{"formula": "orthorhombic TlCu2TaS4", "sg": "Ama2, No. 40", "xc": "r2SCANh", "theoretical smallest direct band-gap energy E_g,dir [eV]": 2.69, "theoretical density [g/cm3]": 5.60, "energy relative to competing phases [meV/atom]": 1}
{"formula": "tetragonal LaRh2P2", "sg": "P4/nmm, No. 129", "xc": "r2SCAN", "modulus of rigidity [GPa]": 73, "modulus of elasticity [GPa]": 190}
{"formula": "tetragonal KIrAs", "sg": "P4/nmm, No. 129", "xc": "rev-vdW-DF2", "net spin moment [μB/atom]": 0.00}
{"formula": "monoclinic MnRu3Si8", "sg": "C2/m, No. 12", "xc": "r2SCAN", "theoretical density [g/cm3]": 5.89, "energy relative to competing phases [meV/atom]": 7, "E_coh [eV atom⁻¹]": 5.43}
{"formula": "Ti3NbIn2N2", "sg": "P3m1", "xc": "PBEsol+DMFT at 600 K with a fixed double counting, paramagnetic", "band gap of the paramagnetic state from DMFT [eV]": 0.0, "m*/m_DFT from DMFT": 1.19, "Sommerfeld constant per formula unit calculated within DMFT [mJ/(mol K²)]": 15.6, "maximum DMFT instantaneous local moment √⟨m_z²⟩ [μ_B]": 1.70, "largest PM-state long-lived site magnetic moment along one axis calculated with DMFT [μ_B]": 0.15}
{"formula": "tetragonal Mn2CoSi", "sg": "I-4m2, No. 119", "xc": "r2SCAN", "mean atomic volume [Å3/atom]": 11.6}
{"formula": "monoclinic Cd2Si2AsP3 (3 0 -1) surface", "sg": "C2, No. 5", "xc": "r2SCAN", "surface energy per unit area [J/m2]": 0.77}
{"formula": "calcite-type VBO3", "case": "transition: Curie", "xc": "HSE06 fit to orders", "mean-field T_C from exchange constants fitted to HSE06 energies of magnetic configurations [K]": 38, "paramagnetic Curie temperature θ_p by energy-mapping analysis with HSE06 [K]": 38, "spin-wave bandwidth (HSE06, total-energy mapping) [meV]": 22, "HSE06 spin wave stiffness coefficient from exchange constants fitted to spin configurations [meV Å²]": 19}
{"formula": "orthorhombic PtCrO4", "sg": "Cmmm, No. 65", "xc": "r2SCAN", "maximum local magnetic moment [μ_B]": 1.93, "saturation magnetisation μ_0M_s [T]": 0.38, "energy gain of the FM state over the most stable alternative spin configuration [meV per magnetic atom]": 14}
{"formula": "trigonal NaSnSbTe3", "sg": "P3m1, No. 156", "xc": "r2SCAN+rVV10", "bulk elastic modulus [GPa]": 35}
{"formula": "monoclinic Cu2Ga2Te3S (3 0 -1) surface", "sg": "C2, No. 5", "xc": "r2SCAN+rVV10", "surface energy per unit area [J/m2]": 0.56}
{"formula": "Sc4GeN3", "sg": "P63/mmc", "xc": "HSE06", "theoretical energy band gap [eV]": 0.00}
{"formula": "tetragonal SrIr4B4", "sg": "P42/n, No. 86", "xc": "r2SCAN with the coupling to phonons", "Sommerfeld constant γ from r2SCAN [mJ/(mol K²)]": 19.49}
{"formula": "cubic Zr6PdZn", "sg": "Pm-3, No. 200", "xc": "r2SCAN", "modulus of rigidity [GPa]": 28, "modulus of elasticity [GPa]": 78}
{"formula": "tetragonal ZnIn2SnP4 (1 0 2) surface", "sg": "I-42m, No. 121", "xc": "r2SCAN+rVV10", "ionization potential [eV]": 5.37}
{"formula": "CaRh5As3", "sg": "Cmcm", "xc": "r2SCAN", "net spin moment [μB/atom]": 0.00}
{"formula": "K2S", "sg": "Fm-3m", "xc": "r2SCAN+rVV10", "net spin moment [μB/atom]": 0.00}
{"formula": "RaSrNI", "sg": "R-3m", "case": "(01-18) surface", "xc": "r2SCAN+rVV10", "ionization potential [eV]": 3.15}
{"formula": "hexagonal Ni2Ga (21-31) surface", "sg": "P63/mmc, No. 194", "case": "treated as non-magnetic", "xc": "r2SCAN", "work function φ [eV]": 4.72}
{"formula": "monoclinic ZnAl2Se2S2", "sg": "C2, No. 5", "xc": "G0W0@r2SCAN (with r2SCAN's spin-orbit coupling added)", "theoretical lowest direct G₀W₀ quasiparticle gap including SOC [eV]": 4.24, "theoretical G₀W₀+SOC gap difference E_g(direct) − E_g(fundamental) [eV]": 0.03}
{"formula": "rhombohedral ordered Ga0.5Al0.5O", "sg": "R-3m, No. 166", "xc": "r2SCAN", "theoretical density [g/cm3]": 5.19, "energy relative to competing phases [meV/atom]": 97, "E_coh [eV atom⁻¹]": 5.44, "electronic DOS g(E_F) [per eV per atom]": 0.01}
{"formula": "tetragonal MgCo2Si", "sg": "P4/mmm, No. 123", "xc": "r2SCAN", "bulk elastic modulus [GPa]": 142}
{"formula": "NaInSe2", "sg": "R-3m", "case": "(10-17) surface", "xc": "r2SCAN+rVV10", "surface energy per unit area [J/m2]": 0.47}
{"formula": "hexagonal YNi5", "sg": "P6/mmm, No. 191", "xc": "r2SCAN", "remark": "not an altermagnet", "transport spin polarization for the optimal current direction [%]": 0.00, "maximal altermagnetic spin-splitting energy [eV]": 0.00, "average altermagnetic spin splitting [eV]": 0.000}